- BN (F-43m), S on N's site next to a vacancy of B, in its lowest form at each charge: r²SCAN (remark: not checked against measurements) relaxation volume at charge -2, Fermi level at the top of the valence band 9.2 Å3, relaxation volume at charge -2, Fermi level at the bottom of the conduction band 8.1 Å3, gradient of formation energy against tensile biaxial strain, (001) plane, charge -2, p-type limit (EF at VBM) -352 meV/%, dE_f/dε for uniaxial stress ∥ [110] (ε > 0 in tension, q = -2, EF = E_VBM, min. over orientations) -232 meV/%, max. dE_f/dε over orientations (uniaxial stress ∥ [110], tensile ε > 0, q = -2, EF = E_VBM) -122 meV/%
- adsorbed Sb monomer on Si(100)-(2×1) with one H at each end of every surface dimer: r²SCAN+rVV10 (remark: not checked against measurements) adatom adsorption energy, E_ads = E(slab+atom) − E(slab) − E(atom) -2.140 eV
- pristine (10-10)-oriented slab of wurtzite-phase ZnO, Zn atom (in C2H5Zn; bonded to C, and to O of the surface) of the adsorbed product of the step ZnEt2 → ZnEt* + Et*, adsorption density 0.75 nm⁻²: r²SCAN on r²SCAN+rVV10 geometries (remark: the product may have lower forms) ground-state partial charge on Zn from Bader analysis 0.95 e, Bader charge on Zn in the core-hole state, including the charge of the hole 1.47 e, Bader electrons gained by the adsorbate upon core-hole creation (overestimates the charge transfer) 0.23
- hafnon (HfSiO4), complex formed by an interstitial H atom and Y on the Hf site, charge -1, spin 1/2, about C1 symmetry, nucleus: Si with 4 O at 1.62 to 1.65 Å, 1.87 Å from the atom with the most spin: r²SCAN on HSE06 geometries (remark: this charge is never the stable one) ∫(ρ↑ − ρ↓) dV over the atom's Voronoi cell 0.000 electrons